Simulation summary

Mn2OSe (space group I-42d) was studied in r²SCAN (remark: not the ground state), where its crystal density equals 4.578 g cm⁻³, its average nearest-neighbour interatomic distance equals 2.196 Å, its lattice constant a equals 5.361 Å, its length of lattice vector c equals 10.34 Å and its average distance from the Mn site to its 2 nearest neighbors equals 2.071 Å.

orthorhombic ordered AlAs0.25Sb0.75 (space group #38) was studied in r²SCAN, where its crystal density equals 4.100 g cm⁻³, its average nearest-neighbour interatomic distance equals 2.576 Å, its lattice constant a equals 4.282 Å, its unit-cell parameter b equals 8.566 Å, its length of lattice vector c equals 12.10 Å and its average distance from the Al site to its 4 nearest neighbors equals 2.623 Å.

Within r²SCAN, rhombohedral InSiP (space group #160) is found to have a crystal density of 4.062 g cm⁻³, an average nearest-neighbour interatomic distance of 2.422 Å, a lattice constant a of 4.038 Å, a length of lattice vector c of 30.21 Å and an average distance from the In site to its 4 nearest neighbors of 2.537 Å.

Within HSE, orthorhombic ordered Sc0.625Al0.375N (space group #47) is found to have a crystal density of 4.219 g cm⁻³, an average nearest-neighbour interatomic distance of 2.122 Å, a lattice constant a of 3.073 Å, a unit-cell parameter b of 6.140 Å, a length of lattice vector c of 8.715 Å and an average distance from the Al site to its 6 nearest neighbors of 2.151 Å.

Within r²SCAN, tetragonal In5AlCa (space group #123) is found to have a crystal density of 5.963 g cm⁻³, an average nearest-neighbour interatomic distance of 3.006 Å, a lattice constant a of 4.809 Å, a length of lattice vector c of 7.721 Å and an average distance from the Al site to its 8 nearest neighbors of 2.889 Å.

MgAu2ZnSn (space group P3m1) was studied in r²SCAN, where its crystal density equals 10.06 g cm⁻³, its average nearest-neighbour interatomic distance equals 2.691 Å, its lattice constant a equals 4.593 Å, its length of lattice vector c equals 5.441 Å and its average distance from the Sn site to its 11 nearest neighbors equals 3.034 Å.

When Ti3Sb (Pm-3n) is measured, a = 5.219 Å (Cr3Si type (A15)). Within r²SCAN, A15 Ti3Sb is found to have a crystal density of 6.264 g cm⁻³, an average nearest-neighbour interatomic distance of 2.677 Å, a lattice constant a of 5.201 Å and an average distance from Sb to its 12 nearest neighbors of 2.908 Å.

In2GaAl2As5 (space group R3m) was studied in r²SCAN, where its crystal density equals 4.830 g cm⁻³, its average nearest-neighbour interatomic distance equals 2.489 Å, its lattice constant a equals 4.132 Å, its length of lattice vector c equals 50.76 Å and its average distance from the As site to its 4 nearest neighbors equals 2.535 Å.